* CsCl-type lanthanum monophosphide: r²SCAN net magnetic moment 0.0 μB/atom
* NaSrMg (space group P3m1, No. 156): r²SCAN net magnetic moment 0.0 μB/atom
* chromium(III) sulphate (space group R-3, No. 148): r2SCAN+U theoretical least direct gap 3.30 eV
* Mg2MoN3 (space group Cmcm): r²SCAN net magnetic moment 0.0 μB/atom
* InGaTeSe (space group R3m), temperature: 300: Boltzmann equation in r2SCAN+rVV10 mean lattice thermal conductivity at 300 K by the Boltzmann equation in r2SCAN 8.66 W/(m K), lattice thermal conductivity in its worst direction at 300 K by the Boltzmann equation in r2SCAN 1.51 W/(m K), ratio of the best direction's lattice thermal conductivity to the worst's at 300 K by the Boltzmann equation in r2SCAN 8.09, mean width of the phonons, as a share of their frequency, at 300 K by the Boltzmann equation in r2SCAN 0.86 %, share of the lattice thermal conductivity that is tunnelling between modes at 300 K by the Boltzmann equation in r2SCAN 0.36 %
* Li<sub>5</sub>Ir<sub>4</sub>H (space group P6<sub>3</sub>/mmc, No. 194): r2SCAN+rVV10 difference between the highest and the lowest plasma frequency 8.22 eV
* Y<sub>2</sub>ScCS<sub>2</sub> (space group P6<sub>3</sub>/mmc, No. 194): PBEsol volume 18 Å³/atom
* OsPtP4 (space group P21/c), (001) surface: r²SCAN surface energy 1.0 J/m2
* K<sub>3</sub>SnBi<sub>2</sub> (space group Cmcm, No. 63): r2SCAN+rVV10 volume 33 Å³/atom
* Cu<sub>2</sub>ZnGeTe<sub>4</sub> (space group Pc, No. 7): r2SCAN+rVV10 formation energy -0.2 eV/atom
* Hf<sub>4</sub>V<sub>3</sub>C<sub>3</sub>Cl<sub>7</sub>F (space group P3m1, No. 156), wavelength: 555, thickness: 200: r²SCAN yellowness b* 2, chroma C* 2, share of sunlight that a flat surface absorbs 72 %, transmittance of daylight through a film 200 nm thick 6 %
* DyTcB<sub>2</sub> (space group Pnma, No. 62): r2SCAN+rVV10 density 9.36 g/cm³, energy above competing phases -41 meV/atom, states at Fermi level 0.10 per eV per atom
* ordered PbAs<sub>0.25</sub>P<sub>0.75</sub> (space group P-3, No. 147), temperature: 300: r2SCAN+rVV10 lattice thermal conductivity along c at 300 K by the Boltzmann equation in r2SCAN 0.63 W/(m K)
* RbAl<sub>3</sub>SiSb<sub>2</sub> (space group Ama2, No. 40): HSE06 formation energy -0.2 eV/atom
* Al<sub>2</sub>Ge<sub>4</sub>O<sub>9</sub> (space group R3, No. 146), start: r²SCAN, carriers: holes: G₀W₀@r2SCAN hole mass by G0W0, in the lightest direction 0.29 mₑ, hole mass by G0W0, in the heaviest direction 1.36 mₑ, assured density-of-states mass of the holes by G0W0 0.77 mₑ, complexity factor of the holes by G0W0 1.4, assured complexity factor of the holes by G0W0 1.4
* B2 LiAg, spin-orbit: if heavy: r²SCAN phonon-limited resistivity at 300 K along the best direction in r2SCAN, with any correction for spin-orbit coupling 7.66 μΩ cm, ratio of the highest to the lowest resistivity by direction in r2SCAN, with any correction for spin-orbit coupling 1.00, phonon-limited resistivity at 77 K by Ziman's formula in r2SCAN, with any correction for spin-orbit coupling 1.50 μΩ cm, rise of the phonon-limited resistivity with temperature at 300 K in r2SCAN, with any correction for spin-orbit coupling 0.362 % per K, Drude lifetime of the electrons at 300 K 10.7 fs, plasma energy in r2SCAN 7.74 eV
* MgRh<sub>2</sub>TiO<sub>6</sub> (space group R3, No. 146): r2SCAN+U density 6.00 g/cm³, energy above competing phases 41 meV/atom
* NaNbO<sub>2</sub> (space group P6<sub>3</sub>/mmc, No. 194): r2SCAN with independent particles and HSE06's gap spread of the onset of absorption between polarisations 0.36 eV, electronic permittivity by independent particles 7.29, limiting solar efficiency of a film 500 nm thick 13.3 %, absorption coefficient at 589 nm 0.00 per μm
* BiGeTe<sub>3</sub> (space group R-3, No. 148), temperature: 900, bands: hse06: Boltzmann transport with scattering in proportion to the density of states (r2SCAN's bands fitted to HSE06's, with spin-orbit coupling) Seebeck coefficient without doping at 900 K, with scattering in proportion to the density of states -116 μV/K
* beta-BiI (space group C2/m): r2SCAN+rVV10 density 6.95 g/cm³, energy above competing phases 13 meV/atom, cohesive energy 2.33 eV/atom
* AcGaN<sub>2</sub> (space group P3<sub>1</sub>21, No. 152): DD-r2SCANH with spin-orbit coupling theoretical band gap 3.3 eV
* Ni<sub>3</sub>ZnAl<sub>2</sub> (space group P-3m1, No. 164): r²SCAN net magnetic moment 0.0 μB/atom
* Ti<sub>2</sub>RuRh (space group Fm-3m, No. 225), (111) facet: PBEsol surface energy 2.5 J/m2
* ZnPt<sub>3</sub>O<sub>7</sub> (space group Pnma, No. 62): r²SCAN shear modulus 35.3 GPa, Young's modulus 93.6 GPa